{"formula": "Au3Sn3Bi", "sg": "R-3", "case": "(0001) surface, 12.1 Å film", "xc": "TM", "work function [eV]": 4.55}
{"formula": "tetragonal Sc2RuZn2(101) surface", "sg": "I4/mmm, No. 139", "case": "9.4 Å thick", "xc": "HSE", "calculated band gap [eV]": 0.00}
{"formula": "Nb4W3", "sg": "P1", "case": "neutral W-on-Nb antisite (site 2 of 4), 35-atom cell, W-rich", "xc": "BEEF-vdW", "remark": "doubtful: it includes the strain energy of another functional's geometry", "E_form [eV]": -0.18}
{"formula": "cubic MgPtTe", "sg": "F-43m, No. 216", "case": "neutral missing Mg atom (V_Mg), calculated in a cell of 24 atoms", "xc": "GGA-PBEsol", "DOS within ~0.4 eV of EF [states/eV per atom]": 0.190}
{"formula": "trigonal Rh2Ga2Ge(10-10) surface", "sg": "P-3m1, No. 164", "case": "7.2 Å thick", "xc": "N12", "remark": "doubtful: it includes the strain energy of another functional's geometry", "surface energy [J/m²]": 1.53}
{"formula": "monoclinic Mg3Ga2SnO8", "sg": "Cm, No. 8", "case": "neutral missing Ga atom (V_Ga) (site 2 of 2), 28-atom cell, μi = μi(pure element)", "xc": "GGA-PBEsol", "E_form [eV]": 9.23}
{"formula": "rhombohedral MgHf4Se8", "sg": "R-3m, No. 166", "case": "W incorporated on the Hf sublattice (W_Hf) (site 1 of 2), 1-in-8 replacement", "xc": "GGA-PBEsol", "ΔE_sub [eV]": 3.49}
{"formula": "monoclinic Co3OsGa", "sg": "Cm, No. 8", "xc": "MACE-MPA-0 (machine-learned potential)", "aggregate shear-wave velocity VS [km s⁻¹]": 2.651, "Debye temperature ΘD from the average sound velocity [K]": 384.6}
{"formula": "tetragonal TlCuS", "sg": "P4/nmm, No. 129", "case": "2D form, number of layers: 2", "xc": "r2SCAN+SOC", "calculated smallest direct gap [eV]": 0.870}
{"formula": "Au3Ag4", "sg": "Immm", "xc": "r²SCAN", "a [Å]": 2.910, "lattice parameter b [Å]": 4.114, "unit-cell edge length c [Å]": 20.31, "calculated density [g cm⁻³]": 13.97, "mean nearest-neighbor separation [Å]": 2.895, "minimum interatomic distance [Å]": 2.888}
{"formula": "A15 Nb3Ge", "sg": "Pm-3n", "case": "Rh substituting for Ge, 12.5% Rh", "xc": "vdW-DF2", "DOS within ~0.4 eV of EF [states/eV per atom]": 1.080}
{"formula": "Ta6TiC7", "sg": "R-3m", "case": "Mo substituting for Ta (site 3 of 3), 16.7% Mo", "xc": "rSCAN", "DOS within ~0.4 eV of EF [states/eV per atom]": 0.342}
{"formula": "orthorhombic CrAsSe", "sg": "Pca21, No. 29", "case": "neutral Se-on-Cr antisite defect (Se_Cr), calculated in a cell of 24 atoms", "xc": "DFT-LDA", "total spin magnetic moment of the cell [μB]": 20, "maximum local spin moment [μB]": 3.260}
{"formula": "hexagonal YSi2(10-11) surface", "case": "7.8 Å thick", "xc": "r²SCAN", "remark": "doubtful", "DOS within ~0.2 eV of EF [states/eV per atom]": 0.310}
{"formula": "B2 NiAl", "case": "Ag incorporated on the Al sublattice (Ag_Al), 1-in-16 replacement", "xc": "AM05", "remark": "doubtful: it includes the strain energy of another functional's geometry", "ΔE_sub [eV]": 1.69}
{"formula": "rhombohedral MnFe3Ni", "sg": "R3m, No. 160", "xc": "GGA-PBEsol", "remark": "doubtful", "DOS within ~0.4 eV of EF [states/eV per atom]": 1.477, "electron spin polarization in an energy window around EF [%]": 1.35, "maximum local spin moment [μB]": 1.334}
{"formula": "cubic MgZrRhCu", "sg": "F-43m, No. 216", "case": "neutral missing Mg atom (V_Mg), calculated in a cell of 32 atoms", "xc": "SOGGA", "DOS within ~0.4 eV of EF [states/eV per atom]": 0.728}
{"formula": "orthorhombic TiNiGeSi", "sg": "Pmn21, No. 31", "xc": "r²SCAN", "formation energy per atom [eV atom⁻¹]": -0.39}
{"formula": "tetragonal VSnO4", "sg": "I41md, No. 109", "xc": "HSE", "calculated band gap [eV]": 2.59}
{"formula": "trigonal Mg3RhAg2(10-10) surface", "sg": "P-3m1, No. 164", "case": "7.8 Å thick", "xc": "MACE-MPA-0 (machine-learned potential)", "surface energy [J/m²]": 1.09}
{"formula": "monoclinic NaO2Cl(100) surface", "sg": "C2/c, No. 15", "case": "5.8 Å thick", "xc": "r²SCAN", "ionization energy [eV]": 5.53}
{"formula": "La5P4As", "sg": "Immm", "case": "(100) surface, 8.5 Å film", "xc": "r²SCAN", "ionization energy [eV]": 3.48}
{"formula": "monoclinic Ag4Al7", "sg": "C2/m, No. 12", "xc": "SevenNet-l3i5 (machine-learned potential)", "cell volume per atom [A^3/atom]": 16.9}
{"formula": "barite (BaSO4)", "case": "neutral missing O atom (V_O) (site 2 of 3), calculated in a cell of 48 atoms", "xc": "HSE", "calculated maximum bandgap in the neighbourhood of the Fermi energy [eV]": 6.779, "calculated HOMO-LUMO gap [eV]": 6.779}